DFT results

Ga incorporated on the Si sublattice in La4Si2Sb (#122) (1 out of 8) was studied in HSE06, where its substitution energy E_sub equals 0.45 eV. Pb substituting for Cd in Cd2SnO4 (Pbam) (1 in 8) was studied in LDA (remark: doubtful: it includes the strain energy of another functional's geometry), where its substitution energy E_sub equals 0.52 eV. Zn incorporated on the Pt sublattice (next to 2 Pt, 4 Si, 4 Ti and 2 Zr) in ordered Zr0.5Ti0.5PtSi (#26) (1 out of 8) was studied in MACE-MPA-0 (machine-learned potential), where its substitution energy E_sub equals 1.81 eV. S substituting for Sb in Ga5PAs3Sb (Cm) (1 in 5) was studied in PBEsol (remark: doubtful), where its substitution energy E_sub equals -0.57 eV.